Calculated properties

Ti6IrGa (space group Pm-3) was studied in DFT (r2SCAN), where its N(EF) equals 0.65 per eV per atom.

Within DFT (r2SCAN), Ti6WAl3 (space group P21/m) is found to have a N(EF) of 0.62 per eV per atom.

Within DFT (r2SCAN), Ba3PdAg3 (space group C2/m) is found to have a N(EF) of 0.60 per eV per atom.

Within DFT (r2SCAN), Sr2Pd3P3 (space group Immm) is found to have a N(EF) of 0.26 per eV per atom.

Co6InAs4 (space group P-6m2) was studied in DFT (r2SCAN), where its N(EF) equals 0.52 per eV per atom.

Ca3ZnAl3Si2 (space group P-62m) was studied in DFT (r2SCAN), where its N(EF) equals 0.32 per eV per atom.

Ca4Ga2Sn5 (space group P2/m) was studied in DFT (r2SCAN), where its N(EF) equals 0.39 per eV per atom.

Within DFT (r2SCAN), GaGe2Si (space group I-42d) is found to have a N(EF) of 0.50 per eV per atom.

CaPtGe2 (space group Immm) was studied in DFT (r2SCAN), where its N(EF) equals 0.29 per eV per atom.

Sc5PdAl4 (space group P4/mmm) was studied in DFT (r2SCAN), where its N(EF) equals 0.38 per eV per atom.

Within r2SCAN+rVV10, Mg3InBi (space group Cmcm) is found to have a N(EF) of 0.31 per eV per atom.

Within DFT (r2SCAN), HfZrRu (space group I4mm) is found to have a N(EF) of 0.91 per eV per atom.

Ca3NiGa2 (space group Pnma) was studied in DFT (r2SCAN), where its N(EF) equals 0.73 per eV per atom.

La2PdCu3Sn4 (space group P-4m2) was studied in DFT (r2SCAN), where its N(EF) equals 0.43 per eV per atom.

Mn11Si5 (space group Pm-3m) was studied in DFT (r2SCAN), where its N(EF) equals 0.54 per eV per atom.

Within DFT (r2SCAN), Sc2Mg2AgAu2Zn (space group P-4m2) is found to have a N(EF) of 0.53 per eV per atom.

Tl2GeTe5 (space group P4/mbm) was studied in r2SCAN+rVV10, where its N(EF) equals 0.029 per eV per atom.

WPdB (space group Cmcm) was studied in DFT (r2SCAN), where its N(EF) equals 0.38 per eV per atom.

Within DFT (r2SCAN), Sc2Fe2Ga (space group Immm) is found to have a N(EF) of 0.64 per eV per atom.

Within DFT (r2SCAN), Ti3Fe2Ga3 (space group P-62m) is found to have a N(EF) of 0.60 per eV per atom.

LaNi2Ag3 (space group P6/mmm) was studied in DFT (r2SCAN), where its N(EF) equals 0.34 per eV per atom.

Within DFT (r2SCAN), CaTiIr (space group P4/nmm) is found to have a N(EF) of 1.25 per eV per atom.

Within DFT (r2SCAN), Sc2MgZrC (space group P4/mmm) is found to have a N(EF) of 0.63 per eV per atom.

Zr3Al (space group Pmmn) was studied in DFT (r2SCAN), where its N(EF) equals 0.78 per eV per atom.

Au2CuAl (space group I-4m2) was studied in DFT (r2SCAN), where its N(EF) equals 0.23 per eV per atom.

Nb2Pd9Bi (space group P4/mmm) was studied in DFT (r2SCAN), where its N(EF) equals 0.57 per eV per atom.

SrAg2Al2 (space group P4/nmm) was studied in DFT (r2SCAN), where its N(EF) equals 0.46 per eV per atom.

Nb2NiCu (space group P4/mmm) was studied in DFT (r2SCAN), where its N(EF) equals 0.76 per eV per atom.

Within DFT (r2SCAN), Ca5YGa6 (space group Immm) is found to have a N(EF) of 0.45 per eV per atom.

Within DFT (r2SCAN), CmFe2AsN (space group Cmcm) is found to have a N(EF) of 0.39 per eV per atom.

Within DFT (r2SCAN), Ni5B2P (space group I4/mcm) is found to have a N(EF) of 0.44 per eV per atom.

CaLaMg (space group P4/nmm) was studied in DFT (r2SCAN), where its N(EF) equals 0.82 per eV per atom.